* monoclinic (P21/c) Hf0.5Zr0.5O2 with Fe on 18.8% of the cation sites and compensating vacancies on 4.69% of the O sites, stress-free, one quasi-random Hf13Zr13Fe6O61 cell: r2SCAN+rVV10 (remark: an electronic state is unsure) effective coordination number of Fe 5.0, average length of bonds to Fe 1.998 Å, effective coordination number of Hf 6.4, average length of bonds to Hf 2.109 Å, effective coordination number of Zr 6.6, average length of bonds to Zr 2.135 Å